We ran a learned potential (on structures that it relaxed and DFT didn't) on Na3AgSn2O6 (C2/m) (ion: O, by: vacancy, directions: 3) and found that its migration barrier for O by vacancies in all three directions, by a learned potential is 2.43 eV.
We ran a learned potential (on structures that it relaxed and DFT didn't) on cubic perovskite barium stannate (ion: O, by: vacancy, directions: 3) and found that its migration barrier for O by vacancies in all three directions, by a learned potential is 0.93 eV.
We ran a learned potential (on structures that it relaxed and DFT didn't) on MnWO4 (P2/c) (ion: O, by: vacancy, directions: 3) and found that its migration barrier for O by vacancies in all three directions, by a learned potential is 2.26 eV.
We ran a learned potential (on structures that it relaxed and DFT didn't) on pyrochlore lanthanum hafnate (ion: O, by: vacancy, directions: 3) and found that its migration barrier for O by vacancies in all three directions, by a learned potential is 0.88 eV.